First-principles data

MoCuPt in I4mm
functional: PBEsol
resistivity times mean free path, ρλ (in the basal plane): 8.671 10⁻¹⁶ Ω m²
resistivity times mean free path, ρλ (along c): 14.35 10⁻¹⁶ Ω m²
Poisson's ratio (Hill average): 0.295
longitudinal speed of sound in a polycrystal: 5.319 km/s
transverse speed of sound in a polycrystal: 2.866 km/s
elastic Debye temperature: 396.9 K

intermetallic Zr2PdGa in P4/mmm
functional: PBEsol
resistivity times mean free path, ρλ (in the basal plane): 11.09 10⁻¹⁶ Ω m²
resistivity times mean free path, ρλ (along c): 19.95 10⁻¹⁶ Ω m²
Poisson's ratio (Hill average): 0.332
longitudinal speed of sound in a polycrystal: 4.858 km/s
transverse speed of sound in a polycrystal: 2.437 km/s
elastic Debye temperature: 311.4 K